{"compound": "MgAl2Se4", "space_group": "I-42m", "method": "evGW0@r2SCAN", "theoretical direct band gap [eV]": 3.910}